Calculated properties

VTa2Te6 (space group C2/m, monoclinic) | r²SCAN+rVV10 | maximum sphere-projected spin moment: 2.11 μ_B